| Crystal | Space group | Theory | Result |
|---|---|---|---|
| intermetallic Ti₂Nb₃Mo₂ | #12 | r²SCAN | Mo NQCC (absolute value) 2.28 MHz; highest Mo NQR frequency 0.671 MHz |
| intermetallic CoPt₂Zn | #65 | r²SCAN | Zn NQCC (absolute value) 7.19 MHz; highest Zn NQR frequency 2.02 MHz |
| intermetallic Ti₂V₃Cr | #166 | r²SCAN | V NQCC (absolute value) 0.470 MHz; highest V NQR frequency 0.096 MHz; chromium electric field gradient (Vzz) 2.37 ×10²¹ V/m²; EFG asymmetry parameter η at the Cr site 0.00; Cr NQCC (absolute value) 8.60 MHz; highest Cr NQR frequency 4.30 MHz |
| AsBaH | #11 | r2SCAN+rVV10 | As NQCC (absolute value) 210 MHz; highest As NQR frequency 105 MHz; hydrogen electric field gradient (Vzz) 1.29 ×10²¹ V/m²; EFG asymmetry parameter η at the H site 0.01; H NQCC (absolute value) 0.089 MHz; highest H NQR frequency 0.067 MHz |
| topaz-type Al₂F₂GeO₄ | - | r²SCAN | Ge NQCC (absolute value) 9.31 MHz; highest Ge NQR frequency 1.54 MHz; fluorine electric field gradient (Vzz) 10.5 ×10²¹ V/m²; EFG asymmetry parameter η at the F site 0.12 |
| SrBi₂As₂ (strontium bismuth arsenide) | #166 | r2SCAN+rVV10 | Bi NQCC (absolute value) 444 MHz; highest Bi NQR frequency 73.9 MHz; arsenic electric field gradient (Vzz) -16.0 ×10²¹ V/m²; EFG asymmetry parameter η at the As site 0.00; As NQCC (absolute value) 121 MHz; highest As NQR frequency 60.3 MHz |
| C₆CuFeN₆Rb₂ | #139 | r²SCAN | Cu NQCC (absolute value) 86.3 MHz; highest Cu NQR frequency 43.2 MHz; iron electric field gradient (Vzz) -0.106 ×10²¹ V/m²; EFG asymmetry parameter η at the Fe site 0.00 |
| C7H3BrFNO3 | P21 | r2SCAN+rVV10 | Br NQCC (absolute value) 593 MHz; highest Br NQR frequency 298 MHz; fluorine electric field gradient (Vzz) 27.8 ×10²¹ V/m²; EFG asymmetry parameter η at the F site 0.24 |
| Cu₂ZnHfS₄ (copper zinc hafnium sulfide) | #121 | r²SCAN | Zn NQCC (absolute value) 1.14 MHz; highest Zn NQR frequency 0.343 MHz; hafnium electric field gradient (Vzz) 6.35 ×10²¹ V/m²; EFG asymmetry parameter η at the Hf site 0.00; Hf NQCC (absolute value) 518 MHz; highest Hf NQR frequency 111 MHz |
| Rb₂CuAgH₄ (rubidium copper silver hydride) | #70 | r²SCAN | Cu NQCC (absolute value) 21.3 MHz; highest Cu NQR frequency 10.7 MHz; silver electric field gradient (Vzz) -16.0 ×10²¹ V/m²; EFG asymmetry parameter η at the Ag site 0.06; hydrogen electric field gradient (Vzz) -0.40 ×10²¹ V/m²; EFG asymmetry parameter η at the H site 0.86 |
| As₂BaLaS₆ | #14 | r2SCAN+rVV10 | La NQCC (absolute value) 44.1 MHz; highest La NQR frequency 8.91 MHz |
| intermetallic HfTiZn₂ | #123 | r²SCAN | Ti NQCC (absolute value) 16.6 MHz; highest Ti NQR frequency 3.56 MHz; zinc electric field gradient (Vzz) -3.94 ×10²¹ V/m²; EFG asymmetry parameter η at the Zn site 0.27; Zn NQCC (absolute value) 11.6 MHz; highest Zn NQR frequency 3.43 MHz |
| intermetallic SrPdGa | #194 | r²SCAN | Pd NQCC (absolute value) 94.1 MHz; highest Pd NQR frequency 28.2 MHz; gallium electric field gradient (Vzz) 10.7 ×10²¹ V/m²; EFG asymmetry parameter η at the Ga site 0.00; Ga NQCC (absolute value) 44.1 MHz; highest Ga NQR frequency 22.0 MHz |
| BaBeBr₄ (barium beryllium bromide) | #52 | r2SCAN+rVV10 | Be NQCC (absolute value) 0.069 MHz; highest Be NQR frequency 0.036 MHz |
| Zr₂CuAs₄ (zirconium copper arsenide) | #115 | r²SCAN | Cu NQCC (absolute value) 4.74 MHz; highest Cu NQR frequency 2.37 MHz |
| ZnIn₂CrF₆ (zinc indium chromium fluoride) | #139 | r2SCAN+U | In NQCC (absolute value) 26.3 MHz; highest In NQR frequency 4.39 MHz; chromium electric field gradient (Vzz) -3.73 ×10²¹ V/m²; EFG asymmetry parameter η at the Cr site 0.00; Cr NQCC (absolute value) 13.5 MHz; highest Cr NQR frequency 6.76 MHz |
| RbK₃Th₂Te₆ (rubidium potassium thorium telluride) | #12 | r2SCAN+rVV10 | Th NQCC (absolute value) 828 MHz; highest Th NQR frequency 228 MHz |
| Ba₂InGa₄Ge₃ (barium indium gallium germanide) | #115 | r²SCAN | In NQCC (absolute value) 178 MHz; highest In NQR frequency 29.7 MHz |
| SrZrWO6 | P-31c | r²SCAN | O NQCC (absolute value) 0.793 MHz; highest O NQR frequency 0.212 MHz |
| Cr₂MnAuN (chromium manganese gold nitride) | #25 | r²SCAN | N NQCC (absolute value) 0.741 MHz; highest N NQR frequency 0.596 MHz |
| NiCrV₄O₁₂ (nickel chromium vanadium oxide) | #1 | r2SCAN+U | Cr NQCC (absolute value) 16.6 MHz; highest Cr NQR frequency 8.33 MHz |
| MgAlO(AsO4) | C2/c | r²SCAN | Al NQCC (absolute value) 21.1 MHz; highest Al NQR frequency 6.27 MHz; arsenic electric field gradient (Vzz) 2.08 ×10²¹ V/m²; EFG asymmetry parameter η at the As site 0.88; As NQCC (absolute value) 15.7 MHz; highest As NQR frequency 8.79 MHz |
| RbLi₂InCl₆ (rubidium lithium indium chloride) | #148 | r2SCAN+rVV10 | Li NQCC (absolute value) 0.0061 MHz; highest Li NQR frequency 0.003 MHz; indium electric field gradient (Vzz) 0.94 ×10²¹ V/m²; EFG asymmetry parameter η at the In site 0.00; In NQCC (absolute value) 17.6 MHz; highest In NQR frequency 2.93 MHz |
| intermetallic NiPt₅Ga₂ | #55 | r²SCAN | Ga NQCC (absolute value) 9.45 MHz; highest Ga NQR frequency 4.91 MHz |